According to PBEsol ΔSCF on HSE06 geometries, a Si atom (bonded to 1 H at 1.49 Å and 3 Si at 2.35 to 2.36 Å; 1.6 Å into the Si from the interface) in a stack of Si(111)–SiO2 interface model 2 (remark: atoms' shifts narrowly missed their lab check; one small model of the interface; the frozen core made Si's shifts 12% too large in test molecules) has a Si 2p core-level shift with respect to the mean binding energy in the silicon interior of 0.07 eV, a ΔE_B(Si 2p, initial state) relative to the Si interior mean of -0.18 eV and a Si 2p final-state shift vs. the mean BE inside the Si layer of 0.25 eV.